When Ca3AsP (space group P21/c, #14) (T = 300 K) is calculated with r2SCAN+rVV10, the 100 × F_cubic/F_harmonic at classical thermal displacements is 17, the percentage of the inverse lifetime of heat-carrying phonons due to four-phonon collisions is 7 and the percent of lattice heat conduction due to interband phonon tunneling is 15.
We ran DFT-r2SCAN on Zr8C4O (space group P-4m2, #115) and found that its vibrational contribution to the free energy at 50 K is 55 meV/atom, its vibrational contribution to the free energy at 100 K is 53 meV/atom, its vibrational contribution to the free energy at 200 K is 42 meV/atom, its vibrational contribution to the free energy at 298 K is 23 meV/atom, its vibrational contribution to the free energy at 600 K is -75 meV/atom and its vibrational contribution to the free energy at 1000 K is -261 meV/atom.
We ran DFT-r2SCAN on Al2GeSe (space group I-42d) and found that its single-axis r.m.s. amplitude of vibration of Al at 0 K is 5.5 pm, its single-axis r.m.s. amplitude of vibration of Al at 300 K is 10.0 pm, its single-axis r.m.s. amplitude of vibration of Ge at 0 K is 4.3 pm, its single-axis r.m.s. amplitude of vibration of Ge at 300 K is 9.4 pm, its single-axis r.m.s. amplitude of vibration of Se at 0 K is 4.2 pm and its single-axis r.m.s. amplitude of vibration of Se at 300 K is 8.9 pm.
When Al2Au2Tb (space group P4/nmm, #129) is calculated with DFT-r2SCAN, the Tc for a Coulomb pseudopotential of 0.10 with 4f moments neglected is 0.87 K and the Tc for a Coulomb pseudopotential of 0.16 with 4f moments neglected is 0.22 K.